First-principles data

Mo3Au2N2 [P-3m1], (0001) surface by the study of adsorption in HSE06 (starting from r²SCAN's structures) → E_ads of CO (HSE06) -0.23 eV